Calculated properties

Formula & Symmetry & System & Method & Remark & Vertical shift from the bulk lattice site (positive towards the vacuum) [Å] & Lateral atomic relaxation from the bulk-truncated position [Å] & q_Bader [e] & Nearest N–Ti separation [Å] & Atomic magnetic moment [Bohr magnetons] \\
\hline
TiN & Fm-3m & (311) surface, 15.3 Å slab, relaxed in the 1×1 cell, cut between atomic planes 0.64 Å apart, with N outermost on one side and Ti on the other, on the side cut with N outermost, for the N atom 1.12 Å below the outermost atom & r²SCAN & r2SCAN probably overstates the clean faces' magnetism & -0.04 & 0.02 & -1.68 & 2.031 & 0.00 \\